- RbFe(CO3)2 in R-3: r2SCAN+U largest magnetic moment from the spin density integrated over an atomic sphere 4.06 μB
- Ti8FeSi2 in Immm: r²SCAN largest magnetic moment from the spin density integrated over an atomic sphere 0.64 μB
- MnFe in P4/nmm: r²SCAN largest magnetic moment from the spin density integrated over an atomic sphere 3.49 μB
- α-copper arsenate in P2_1/c: r2SCAN+U largest magnetic moment from the spin density integrated over an atomic sphere 0.74 μB, splitting between spin-up and spin-down bands averaged over the top 1 eV of filled states 0.016 eV, average spin splitting within 1 eV above the conduction band minimum 0.011 eV, min E(other magnetic orders) − min E(altermagnetic orders) 2.0 meV per magnetic atom